| formula | symmetry | functional | result |
|---|---|---|---|
| Mg2Mn3VS8 | C2/m | r²SCAN shifted to the HSE06 gap | zero-frequency electronic refractive index 3.18; clamped-ion dielectric permittivity ε(∞) 10.1; index of refraction at 589 nm 2.30; birefringence in the long-wavelength limit 0.128; Δn(589 nm) 1.350; direct absorption edge (α = 1 μm⁻¹) 0.96 eV |
| Bi2 Ca4 Te1 | I-42d | r²SCAN+rVV10 shifted to the HSE06 gap | zero-frequency electronic refractive index 3.14; clamped-ion dielectric permittivity ε(∞) 9.84; index of refraction at 589 nm 4.46; birefringence in the long-wavelength limit 0.022; Δn(589 nm) 0.214; direct absorption edge (α = 1 μm⁻¹) 1.78 eV |
| Co1 O6 Sr2 Tc1 | P-1 | r²SCAN+U shifted to the HSE06 gap | zero-frequency electronic refractive index 2.75; clamped-ion dielectric permittivity ε(∞) 7.57; index of refraction at 589 nm 2.79; birefringence in the long-wavelength limit 0.391; Δn(589 nm) 0.479; direct absorption edge (α = 1 μm⁻¹) 1.48 eV |
| Cl2 Eu2 O7 Ta2 | C2/m | r²SCAN shifted to the HSE06 gap | zero-frequency electronic refractive index 2.10; clamped-ion dielectric permittivity ε(∞) 4.41; index of refraction at 589 nm 2.21; birefringence in the long-wavelength limit 0.087; Δn(589 nm) 0.146; reciprocal dispersive power 7.3 |